Computed values

Q: What does DFT-PBEsol give for diffusion of W along the (10-11)[1-210] symmetric tilt GB in hcp Ru (remark: the same calculation in r2SCAN missed its lab check)?
A: The energy of W in the substitutional position above its ground-state configuration there is 0.00 eV and the energy of substitutional W paired with an Ru-site vacancy, relative to the lowest-energy W state there is 2.16 eV.